Q: What does PBEsol+DMFT give for the Sc-Hf-Ir-Co compound ScHfIrCo [F-43m, cubic]?
A: The maximum long-time d-shell magnetic moment in the paramagnetic phase is 0.666 Bohr magnetons, the maximum short-time (τ = 0) d-shell moment is 1.517 Bohr magnetons and the quasiparticle mass renormalisation is 1.974.

Q: What does PBEsol give for a neutral Pd vacancy in Pd4Ni5 [I4/mmm] (27-atom cell)?
A: The N(E) within ~0.4 eV of EF is 1.477 states/eV per atom, the spin polarization near the Fermi level is -60.54 %, the total magnetic moment per cell is 15.08 Bohr magnetons and the maximum local spin moment is 0.852 Bohr magnetons.

Q: What does LAK give for the Pd-Sn compound Pd7Sn [Fm-3m, cubic]?
A: The N(E) within ~0.4 eV of EF is 1.037 states/eV per atom.

Task: estimate the PBEsol result for the Mn-Au-Ag compound MnAu6Ag2 [C2/m, monoclinic].
Answer: formation enthalpy -0.05 eV atom⁻¹

Q: What does HSE06 give for the neutral point defect Ga(Mg) in magnesium zinc gallium oxide MgZnGa4O8 [R3m, rhombohedral] (56 atoms per supercell, pure elements as reference) (remark: doubtful: it includes the strain energy of another functional's geometry)?
A: The E_form is 3.51 eV.

Q: What does PBEsol give for the (100) surface of Ti-Cu compound TiCu8 [I4/mmm, tetragonal] (7.7 Å thick layer)?
A: The N(E) within ~0.2 eV of EF is 0.613 states/eV per atom.

Q: What does r2SCAN give for the (10-11) surface of W4Ni9 [R-3m] (7.9 Å film)?
A: The N(E) within ~0.2 eV of EF is 1.132 states/eV per atom.

Q: What does r2SCAN give for the (100) surface of Cu-Zn-Al compound Cu5Zn2Al [I4/mmm, tetragonal] (9.3 Å thick layer)?
A: The E_vac − EF is 4.56 eV.

Q: What does rMS-RPBEl give for the point defect Sb(Cr) in C15 Cr2Nb (substituted fraction x = 1/16)?
A: The N(E) within ~0.4 eV of EF is 0.955 states/eV per atom.

Q: What does LDA give for a 2D sheet of TiHf3S5Se3 [Cm, monoclinic] (1L)?
A: The conduction-band effective mass is 0.54 m₀.

Task: estimate the r2SCAN result for the neutral point defect V(Cs) in cesium lead chloride CsPb2Cl5 [Immm, orthorhombic] (32 atoms per supercell, pure elements as reference).
Answer: E_form 5.41 eV

Q: What does HISS give for the (110) surface of Ti6N5 [C2/m] (4.3 Å film) (remark: doubtful: it includes the strain energy of another functional's geometry)?
A: The surface energy is 2.72 J/m^2.